DFT results

the MoSi$_2$(10$\bar{1}$1) surface reaction HCO* → CO* + H* (hexagonal crystal structure, Si-terminated slab) was studied in r2SCAN+rVV10//rev-vdW-DF2 (remark: the same calculation in rev-vdW-DF2 missed its lab check; the saddle has no imaginary mode on a rigid slab; a much lower path may exist; the saddle is mainly another motion than the bond's breaking), where its intrinsic activation energy of the surface step, from the adsorbed reactant equals 1.33 eV.

Within r2SCAN+rVV10//rev-vdW-DF2, Ir(CH$_2$CHCH$_2$)$_3$(a) → Ir(CH$_2$CHCH$_2$)$_2$(CH$_2$CCH$_2$)(a) + H(a) on the Ir(211) facet (remark: the same calculation in rev-vdW-DF2 missed its lab check) is found to have an intrinsic activation energy of the surface step, from the adsorbed reactant of 1.19 eV and a transition-state energy referenced to the vapour-phase reactant of -5.13 eV.